At the PBEsol on rescaled r2SCAN geometries level, P migration by the interstitial mechanism in TaC in Fm-3m (at rest P takes a site of C and pushes that atom out) (remark: not checked against measurements; the small cell strains the interstitial, raising its energy; the small cell strains the saddle, raising its energy; reaching this path from the most stable site may cost more) shows a migration barrier for diffusion in three dimensions (without zero-point energy) of 2.89 eV and a migration barrier for diffusion in three dimensions (with zero-point energy from r2SCAN) of 2.88 eV. At the r2SCAN+rVV10 on rescaled r2SCAN geometries level, B interstitial migration in hexagonal VSi$_{2}$ in No. 180 (remark: not checked against measurements; reaching this path from the most stable site may cost more) shows a migration barrier for diffusion in three dimensions (without zero-point energy) of 2.44 eV and a migration barrier for diffusion in three dimensions (with zero-point energy from r2SCAN) of 2.40 eV.